Computed values

rev-vdW-DF2 predicts that MoNi3Zn2 [#123] has a density of states within about 0.2 eV of the Fermi level of 0.564 states/eV per atom.
r2SCAN gives Ti2Pt2NiCuAl2 [#115] (at 10 GPa) a density of states within about 0.2 eV of the Fermi level of 0.570 states/eV per atom.
rev-vdW-DF2 predicts that cubic Laves phase TaCr2 (-2% uniaxial strain along [111]) has a density of states within about 0.2 eV of the Fermi level of 1.024 states/eV per atom.
PBEsol+SOC predicts that YAu2Si2 [#139] has a density of states within about 0.2 eV of the Fermi level of 0.239 states/eV per atom.
r2SCAN gives CaCo2Si2N [I4/mmm] a density of states within about 0.2 eV of the Fermi level of 0.588 states/eV per atom.
PBEsol+D3(BJ) gives Ba2CuAuO4 [P4/mmm] (-3% biaxial strain in the (100) plane, other dimensions held) a density of states within about 0.2 eV of the Fermi level of 0.630 states/eV per atom and a largest spin moment on one atom of 0.001 μB.
r2SCAN-L gives ZrTaW2Ge2 [#99] (on the lattice of ZrTaV2Ge2) a density of states within about 0.2 eV of the Fermi level of 0.519 states/eV per atom.
WC gives NiAl2 [#225] a density of states within about 0.2 eV of the Fermi level of 0.432 states/eV per atom and a mean Fermi velocity of 8.926 10⁵ m/s.
LDA gives In3Al2P4Sb [#160] (+4.5% biaxial strain in the (0001) plane, other dimensions held) a density of states within about 0.2 eV of the Fermi level of 0.035 states/eV per atom.
HSEsol predicts that rock-salt zirconium nitride (+1.5% biaxial strain in the (111) plane) has a density of states within about 0.2 eV of the Fermi level of 0.279 states/eV per atom and a mean Fermi velocity of 11.75 10⁵ m/s.
HISS gives W3Ti [Fm-3m] (remark: doubtful) a density of states within about 0.2 eV of the Fermi level of 0.659 states/eV per atom.
N12 gives FeNi2Te4 [C2/m] (remark: doubtful: the average over energy may be far from the value at the Fermi level itself, and can even change the other way) a density of states within about 0.2 eV of the Fermi level of 0.758 states/eV per atom.